## MgErCu2 [Fm-3m]
PBEsol results
remark: not the ground state
spin polarisation in the vicinity of the Fermi level: -72.98 %
largest local spin magnetic moment μ_spin: 2.545 Bohr magnetons

## Mo4GaTe4Se4 [F-43m], (001) in-plane biaxial strain of +1.5%
PBEsol results
remark: doubtful: the smearing may have much effect on the result
spin polarisation in the vicinity of the Fermi level: -6.75 %
largest local spin magnetic moment μ_spin: 0.168 Bohr magnetons

## NaMoF6 [Fm-3m]
PBEsol results
spin polarisation in the vicinity of the Fermi level: 100 %
largest local spin magnetic moment μ_spin: 0.827 Bohr magnetons

## Rb2TlRuF6 [Fm-3m]
r²SCAN results
spin polarisation in the vicinity of the Fermi level: -100 %
largest local spin magnetic moment μ_spin: 0.841 Bohr magnetons